When tetragonal tin (110) on a tetragonal Hf₃Si₂ (110) substrate, fit 3 is calculated with r²SCAN+rVV10, the work of separation is 2.98 J m⁻², the shortest interatomic distance across the interface is 2.78 Å and the contact potential difference is 0.372 eV.